Computed values

crystal & system & theory & remark & result \\
\hline
helium–osmium neutral-atom pair in isolation & most stable electronic state found within the spin-unrestricted approach & scalar-relativistic Hartree-Fock & unlike r2SCAN's & net number of unpaired spins (0.35 Å apart) 2; net number of unpaired spins (0.4 Å apart) 2; net number of unpaired spins (0.45 Å apart) 2; net number of unpaired spins (0.5 Å apart) 2; net number of unpaired spins (0.6 Å apart) 2; net number of unpaired spins (0.7 Å apart) 2 \\
Mg at the Cu(111)/TiN(111) coincidence interface with N-terminated TiN & one solute atom per 0.66 nm², with TiN strained -2.4% and -2.4% to fit a 4:3 surface-cell match at 30° rotation & DFT-r2SCAN & not checked against measurements; an idealized interface, with no sites tried inside the TiN; the two sides sheared, so it depends on the coverage & segregation energy from a substitutional site in bulk Cu (negative if bound) (most stable site) -1.10 eV \\
dehydrated amorphous SiO2 with strained, exposed Si sites and 1.4 free OH/nm² & C atom (in CH3; bonded to 3 H, and to Si of the surface) of reacted GaMe3 (split into C2H6Ga (on O) and CH3 (on Si)), surface coverage 0.69 nm⁻² & HSE06 ΔSCF on r²SCAN+rVV10 geometries & its lab check passed, but had no case like this; one small patch, and a learned potential made the glass; the surface is metastable, as it has a lower form; other products may be lower & core-level C 1s binding energy (from the vacuum level of the adsorbate-free surface, calibrated to one measured line) 290.33 eV \\
a single Cu adatom on Cu(110) under 1.5% of biaxial tension & - & r²SCAN+rVV10 & - & distance to the nearest Cu atom (at its lowest site) 2.31 Å; height above the clean surface's outermost atom (at its lowest site) 1.09 Å; Bader charge (at its lowest site) -0.03 e; magnitude of its Hirshfeld spin moment (at its lowest site) 0.00 μB \\